Compound	Space group	Theory	Remark	Result
CuGa3P2Se2	P-4m2	LAK	-	hole mass (harmonic mean over directions) 0.426 m_e
Ag2ZnTiS3Te	Cm	r2SCAN	-	hole mass (harmonic mean over directions) 1.074 m_e
CsRbSc2O4	P-6m2	PBEsol	-	hole mass (harmonic mean over directions) 1.254 m_e; shear modulus (Hill average) 57.73 GPa; Young's modulus (Hill average) 146.1 GPa; elastic constant C11 222.3 GPa; elastic constant C12 68.69 GPa
Ba4N2HCl	R-3m	r2SCAN	-	hole mass (harmonic mean over directions) 1.586 m_e
Cs2MoOI5	I4mm	PBEsol	not the ground state	hole mass (harmonic mean over directions) 2.078 m_e; largest spin moment on one atom 0.418 μB
K2BaS2	I4/mmm	LDA+SOC	-	hole mass (harmonic mean over directions) 6.329 m_e
RbAlO2	I-42d	LDA	-	hole mass (harmonic mean over directions) 1.686 m_e
Ta2MoO8	Cmm2	TASK	-	hole mass (harmonic mean over directions) 2.317 m_e
Sc4Si3GeO14	Pm	r2SCAN	doubtful	hole mass (harmonic mean over directions) 2.544 m_e
InSb2Se	P-1	MVS	-	hole mass (harmonic mean over directions) 0.352 m_e
In2Ga2AlP5	I-4m2	r2SCAN	-	hole mass (harmonic mean over directions) 0.245 m_e
InAl3PSb3	R3m	rSCAN	-	hole mass (harmonic mean over directions) 0.208 m_e